Hg5ZnS5Se in P2 was studied in PET-OMAD-S (machine-learned potential), where its bulk modulus B0 equals 59 GPa.
Within RPBE, monoclinic Hf₃NbTi₂C₆ in C2/m, #12 is found to have a D(E) averaged from about 0.4 eV below to about 0.4 eV above EF of 0.200 states/eV per atom.
Within DFT-r2SCAN, trigonal LaCrTeO₆ in P-31c, #163 (+1.5% uniaxial strain along [11-20]) is found to have a c lattice constant of 10.36 angstrom, a mass per unit volume of 5.694 g/cc, a mean distance to the closest neighbouring atom of 1.995 angstrom, a shortest La–X distance (X in the first shell) of 2.448 angstrom, a distance from lanthanum to the furthest atom in its first coordination sphere of 2.454 angstrom and an avg. transverse strain εT of -0.551 %.
monoclinic SiGe₅N₈ in Pm, #6 (-0.5% uniaxial strain along [010]) was studied in DFT-PBEsol (remark: doubtful), where its direction-averaged hole mass mh (harmonic mean) equals 4.746 m_e.
Within LDA (VWN), tetragonal AuCl (aurous chloride) in P4₂/ncm, #138 (remark: doubtful) is found to have a CBM effective mass of 0.80 m_e.
Within PET-OMat-S (machine-learned potential), rhombohedral RuCo₂Ni₂Si₁₀ in R3m, #160 is found to have a formation energy from the elements of -0.4 eV/atom.
Within GLLB-SC, a two-dimensional structure of SnSe (stannous selenide) is found to have a calculated band gap of 1.4 eV.
Within DFT-PBEsol, Ni4In3Si3 in Pm is found to have a ⟨d⟩ from the In site to its 11 NNs of 2.816 angstrom.